Calculated properties

## Y2Ir6B (space group Fm-3m, #225)
r2SCAN meta-GGA results
CIELAB lightness L*: 74
a* value: 5
CIELAB b*: -8
chroma (C*ab): 10

## AuIn (space group P63/mmc, #194)
r2SCAN meta-GGA results
width of the hyperbolic region: 0.00 eV
absorptive part ε2 of the interband dielectric function averaged from 800 to 2500 nm: 30

## Sc2CoCuC (space group P4/mmm, #123)
r2SCAN meta-GGA results
real part of the relative permittivity at 633 nm: 4.3
Im(ε) at 633 nm: 14

## BiInSn2Se5 (space group Cmc21, #36)
r2SCAN meta-GGA results
r2SCAN band gap without spin-orbit coupling: 1.22 eV

## LaMgGa3 (space group Cmcm)
r2SCAN meta-GGA results
DOS at the Fermi level: 0.45 per eV per atom

## HgAs2 (space group P21/c, #14)
r2SCAN+rVV10 results
cell volume per atom: 26 Å³ per atom

## RaBeSiO4 (space group Cm)
r2SCAN meta-GGA results
cell volume per atom: 14 Å³ per atom

## ScPtCu4 (space group F-43m, #216)
r2SCAN meta-GGA results
shear modulus: 58.4 GPa
Young's modulus: 156 GPa
Poisson's ratio (μ): 0.34
ρ_calc: 10.3 g cm⁻³
bulk modulus: 162 GPa
A^U: 0.02